Calculated properties

Within EAM (force field), a Fe2CoNi(110) slab (space group Pmmm) (6.2 Å slab) is found to have a surface energy σ of 1.59 J/m^2. The (100) surface of TiO2-II (space group Pbcn) (4.5 Å film) was studied in Buckingham (force field), where its surface energy σ equals 2.42 J/m^2. As measured, TiO2 (rutile, P42/mnm) has a mean surface energy of 2.2 J/m² (calorimetry). Within DFT-PBE, the (11-20) surface of In2AlSb2As (space group P3m1) (8.9 Å film) (remark: doubtful: it includes the strain energy of another functional's geometry) is found to have a surface energy σ of 0.43 J/m^2. The (001) surface of ZrTi4N5 (space group Immm) (22.8 Å film) was studied in MACE-MPA-0 (machine-learned potential), where its surface energy σ equals 2.40 J/m^2. a TiPtSi2(100) slab (space group Pmn2_1) (5.3 Å slab) was studied in SevenNet-l3i5 (machine-learned potential), where its surface energy σ equals 1.53 J/m^2. Within DFT-PBEsol, a LiBeIrCu(110) slab (space group F-43m) (3.9 Å slab) is found to have a surface energy σ of 1.38 J/m^2. a C54 TiSi2(010) slab (space group Fddd) (6.2 Å slab) was studied in DFT-PBE, where its surface energy σ equals 1.85 J/m^2. Within DFT-PBEsol, a ZrTiSi4(110) slab (space group F222) (4.3 Å slab) (remark: doubtful: it includes the strain energy of another functional's geometry) is found to have a surface energy σ of 2.00 J/m^2. a Mg3ZnCd2Te6(010) slab (space group Cm) (6.8 Å slab) was studied in PBEsol+D3 (remark: doubtful: it includes the strain energy of another functional's geometry), where its surface energy σ equals 0.51 J/m^2. Within PBE+D4, an InN(11-20) slab (7.1 Å slab) (remark: doubtful: it includes the strain energy of another functional's geometry) is found to have a surface energy σ of 1.60 J/m^2. a scheelite-type KO4I(001) slab (6.5 Å slab) was studied in PET-OMat-S (machine-learned potential), where its surface energy σ equals 0.14 J/m^2. a MgSnSSe(11-20) slab (space group R3m) (5.9 Å slab) was studied in DFT (LDA), where its surface energy σ equals 0.54 J/m^2. Within PET-MAD-S 1.6 (machine-learned potential), a WMo2Si6(001) slab (space group C222) (13.2 Å slab) is found to have a surface energy σ of 1.76 J/m^2. Within DFT-PBEsol, a chalcopyrite CuInSe2(110) slab (10.2 Å slab) is found to have a surface energy σ of 0.41 J/m^2. The (010) surface of TaNb2N3 (space group Amm2) (5.9 Å film) was studied in DFT-PBEsol, where its surface energy σ equals 3.24 J/m^2. Within DFT (LDA), a PbCdSeTe(11-20) slab (space group R3m) (6.5 Å slab) (remark: doubtful: it includes the strain energy of another functional's geometry) is found to have a surface energy σ of 0.36 J/m^2. a theta-Al2O3(100) slab (17.4 Å slab) was studied in MACE-MPA-0 (machine-learned potential), where its surface energy σ equals 0.63 J/m^2. Experimentally, Al2O3 (phase not stated) has a mean surface energy of 0.905 J/m² (polycrystal). Within MACE-MPA-0 (machine-learned potential), the (110) surface of WSiO4 (space group I41md) (8.7 Å film) is found to have a surface energy σ of 0.74 J/m^2. Within DFT-PBE, a Fe2P-type Pt2Ge(10-10) slab (11.7 Å slab) (remark: doubtful: it includes the strain energy of another functional's geometry) is found to have a surface energy σ of 1.32 J/m^2. a chalcopyrite CuAlS2(110) slab (7.4 Å slab) was studied in PET-OMAD-S (machine-learned potential), where its surface energy σ equals 0.58 J/m^2. The (001) surface of NaBH4 (space group P42/nmc) (11.6 Å film) was studied in DFT (LDA) (remark: doubtful: it includes the strain energy of another functional's geometry), where its surface energy σ equals 0.30 J/m^2. The (100) surface of GeSiO4 (space group C2/m) (8.7 Å film) was studied in PBEsol+D3(BJ) (remark: doubtful: it includes the strain energy of another functional's geometry), where its surface energy σ equals 2.25 J/m^2. Within PET-OMat-S+D3(BJ) (machine-learned potential), a pseudobrookite MgTi2O5(001) slab (15.2 Å slab) is found to have a surface energy σ of 1.42 J/m^2. Within PET-OMat-S (machine-learned potential), a Fe3Co2Ni(110) slab (space group P4/mmm) (4.1 Å slab) is found to have a surface energy σ of 2.05 J/m^2. Within DFT-PBEsol, a GeSc2SeTe3(010) slab (space group Imm2) (8.7 Å slab) is found to have a surface energy σ of 0.39 J/m^2. Within PET-OMat-S (machine-learned potential), a tetragonal scheelite BiVO4(001) slab (11.6 Å slab) is found to have a surface energy σ of 0.32 J/m^2. The (110) surface of beta-HgS (space group F-43m) (8.3 Å film) was studied in DFT-PBE (remark: doubtful: it includes the strain energy of another functional's geometry), where its surface energy σ equals 0.15 J/m^2. The (10-10) surface of Pb3STe2 (space group P-3m1) (15.6 Å film) was studied in PET-MAD-S 1.6 (machine-learned potential), where its surface energy σ equals 0.32 J/m^2. a HfO2(100) slab (space group Pca2_1) (10.5 Å slab) was studied in PW91 (remark: doubtful: it includes the strain energy of another functional's geometry), where its surface energy σ equals 1.32 J/m^2. a HfMoN2(11-20) slab (space group P-6m2) (9.0 Å slab) was studied in DFT-PBE, where its surface energy σ equals 1.34 J/m^2. a MnP-type PdSi(010) slab (3.5 Å slab) was studied in DFT-PBE (remark: doubtful: it includes the strain energy of another functional's geometry), where its surface energy σ equals 1.49 J/m^2. Within DFT-PBEsol, the (100) surface of orthorhombic MgGeN2 (space group Pna21) (13.7 Å film) is found to have a surface energy σ of 1.76 J/m^2.